First-principles data

## α-cristobalite SiO2(101) with 4.9 single silanols per nm², reaction O-ZrCl3* + H2O → O-ZrCl2(OH)* + HCl (co-reactant's ligand exchange; following O-H* + ZrCl4 → O-ZrCl3* + HCl; the grafted Zr is bonded to one O and one OH of the surface), 1.63 nm² cell
HSE06-D3(BJ)//r2SCAN+rVV10 results
remark: r2SCAN+rVV10 missed its lab check on barriers
activation energy with respect to the adsorbed reactant: 1.02 eV
ETS relative to separated reactants: 0.10 eV
Ea,rev (from adsorbed products): 0.00 eV
overall energy barrier including desorption (largest rise from any state to a later one): 1.25 eV

## clean RuO2(110), reaction aniline → C6H6N* + H* (by C-H scission), 1.18 nm² cell
optB88-vdW//r2SCAN+rVV10 results
remark: r2SCAN+rVV10 missed its lab check on barriers; its electronic state is in doubt; r2SCAN+rVV10's magnetism here may be an artefact
energy barrier with respect to the adsorbed state: 0.69 eV
ETS relative to the separated reactants: -1.78 eV

## H-capped silicon (100)-(2×1) surface, one H on each atom of the dimers, reaction Si(nPr)(OMe)3 → Si(nPr)(OMe)2* + OMe* (opening one of the surface's Si-Si bonds; Si(nPr)(OMe)3 = trimethoxy(propyl)silane), 1.18 nm² cell
ωB97M-V//r2SCAN+rVV10 results
remark: r2SCAN+rVV10 missed its lab check on barriers
energy barrier with respect to the adsorbed state: 1.62 eV
ETS relative to the separated reactants: 1.02 eV

## Ru(0001) with a 0.25 ML p(2×2) O overlayer in hcp hollow sites, reaction MoO2Cl2 → MoO2Cl* + Cl* (dissociative adsorption), 1.01 nm² cell
RPBE//r2SCAN+rVV10 results
remark: r2SCAN+rVV10 missed its lab check on barriers; a barrierless path may exist; the path was followed in a higher electronic state
activation energy with respect to the adsorbed reactant: 0.25 eV
ETS relative to separated reactants: 0.16 eV
reverse barrier: 0.20 eV

## germanium (100)-(2×1) surface, dimer dangling bonds each saturated by one H, reaction Ge-H* + HfCl4 → Ge-Cl* + HfHCl3 (ligand's swap with surface hydrogen), 1.28 nm² cell
rev-vdW-DF2//r2SCAN+rVV10 results
remark: not checked against measurements
activation energy with respect to the adsorbed reactant: 1.10 eV
ETS relative to separated reactants: 0.64 eV
Ea,rev (from adsorbed products): 0.09 eV
overall energy barrier including desorption (largest rise from any state to a later one): 1.69 eV

## amorphous phosphosilicate with a 1:8 phosphorus-to-silicon atom ratio (represented by Si32P4O74), reaction P-O + H2O → P-OH + H-O of one molecule with one P-O bond, at the bond with the lowest transition state found
PBE0-D3(BJ) on r2SCAN+rVV10 geometries results
remark: barely checked against measurements; the glass is a bond-switching model; probably about 0.2 eV too low, to judge by coupled cluster on molecules; a higher saddle may lie on the way; the H passes by way of another atom
activation energy relative to the molecule's lowest-energy state next to the bond: 1.32 eV

## (0001)-oriented β-Si3N4 covered by OH and NH species at respective areal densities of 6.0 and 6.0 per nm², etch step (*N)2SiF2 + H2O(g) → (*N)SiF2(OH) + *NH (H2O breaking the Si-N back bond; once the site has reacted with 1 HF; the site also has a dative bond to *NH2), 1.50 nm² cell
RPBE//r2SCAN+rVV10 results
remark: r2SCAN+rVV10 missed its lab check on barriers; the surface is metastable, as it has a lower form
reaction barrier measured from the adsorbed initial state: 1.36 eV
TS energy relative to isolated reactants: 0.91 eV
backward barrier from a reaction intermediate: 0.28 eV

## glassy TiO2, reaction Ti-O + NH3 → Ti-NH2 + H-O of one molecule with one Ti-O bond, at one 1.92 Å bond picked for a low transition state, with the attacked Ti bonded to 5 O, and the leaving O to 3 Ti at angles of 105° and 114° to the bond
rev-vdW-DF2 on r2SCAN+rVV10 geometries results
remark: barely checked against measurements; a learned potential made the glass; other bonds change too; probably about 0.2 eV too low, to judge by coupled cluster on molecules; the search is unsure in glasses with a metal; includes the molecule's move from another atom, where it may react more easily; the attacked bond doesn't fully break
activation energy relative to the molecule's lowest-energy state next to the bond: 1.18 eV

## α-AlF3(11-20), ligand transfer F* + Sn(acac)2 → acac* + SnF(acac), which hands acac to a top Al atom (originally bonded to 5 F), 1.39 nm² cell
HSE06-D3(BJ)//r2SCAN+rVV10 results
remark: r2SCAN+rVV10 missed its lab check on barriers; a higher saddle may lie on the way; a lower path may exist; the saddle may be that of another motion
reaction barrier with respect to the adsorbed reactant: 1.12 eV
transition state energy with respect to the separated reactants: -1.19 eV
barrier for the reverse step, starting from an intermediate: 1.16 eV

## OH-terminated amorphous Al2O3 (7.2 OH nm⁻²), reaction SiMe2(tBu)(NMe2) → SiMe2(tBu)* + NMe2* (SiMe2(tBu)(NMe2) = (tert-butyl)(dimethylamino)dimethylsilane), 1.11 nm² cell
ωB97M-V//r2SCAN+rVV10 results
remark: r2SCAN+rVV10 missed its lab check on barriers; a lower path may exist; one patch of a glass that a learned potential made; other bonds change too; the slab has a lower form
energy barrier with respect to the adsorbed state: 2.01 eV
ETS relative to the separated reactants: 0.91 eV

## OH-terminated amorphous HfO2 (6.7 OH nm⁻²), reaction Hf(NEtMe)4 → HfC12H32N4(H)* (in which the surface's O-H bond parts, with what it took from the surface in brackets; Hf(NEtMe)4 = tetrakis(ethylmethylamido)hafnium) at a full inhibitor layer of acetylacetone (enol) (bound by Hacac + OH* → C5H7O2* + H2O; 3.3 per nm²), 1.19 nm² cell
ωB97M-V//r2SCAN+rVV10 results
remark: not checked against measurements; crowded by its periodic images; one patch of a glass that a learned potential made
energy barrier with respect to the adsorbed state: 1.33 eV

## pristine amorphous InGaZnO4, etch step Cl2(g) → Cl (on 1 O) + Cl (on 1 Zn) (Cl2 breaking its Cl-Cl bond), 1.16 nm² cell
r2SCAN+rVV10 results
remark: not checked against measurements; no saddle was found; one patch of a glass that a learned potential made; the barrier from the intact adsorbed state is unknown
E_act (measured from the beginning of the reaction pathway): 0.00 eV